Calculated properties

compound; space group; case; lab value; theory; result
LaNi₂P₂; I4/mmm; NSP calculation; -; r2SCAN; "crystal density 6.60 g cm⁻³; cohesive energy per atom 5.06 eV per atom; N(E_F) 0.61 per eV per atom"
Ni2CuIn; Fm-3m; (331) surface, no spin; -; r2SCAN; surface formation energy 1.6 J/m2
SiTeS; P21/c; -; -; a fit to the RPA's screening (on r²SCAN's bands); screening wave vector 1.14 Å⁻¹
Pb₂MgUO₆; P2₁/c; -; -; HSE06; calculated direct band gap 2.81 eV
TaV₂W₂Si₁₀(110); I4/mmm; -; -; learned potential, on a structure that it relaxed and DFT didn't; "H adsorption energy from a machine-learned potential (geometry optimized with that potential, not DFT) -0.32 eV; S adsorption energy from a machine-learned potential (geometry optimized with that potential, not DFT) -2.37 eV; hydrogen adsorption energy minus sulfur adsorption energy from a machine-learning force field (MLFF), on an MLFF-optimised structure not optimised by DFT 2.06 eV"
pyrochlore Sm₂Sn₂O₇(111); -; -; -; r2SCAN; surface formation energy 1.4 J/m2
Nb₅Si₂As(114); I4/mcm; -; -; r²SCAN+rVV10; surface formation energy 2.5 J/m2
Ta3Ge; I-4; -; Ta3Ge (phase not stated): band gap = 0 eV (a metal, no gap); LDA; calculated band gap E_g 0.0 eV
PrTeI; Pmmn; -; -; HSE06; volume per atom 48 Å³ per atom
Ga2Ti2O7; P21/c; -; -; HSE06; calculated band gap E_g 5.0 eV
AgAsSe₃F₆(100); C2/m; -; -; r²SCAN+rVV10; surface formation energy 0.2 J/m2
VNi₁₂Ge₃; P4/mmm; -; -; r2SCAN; average formation energy E_f for a vacancy set 1.11 eV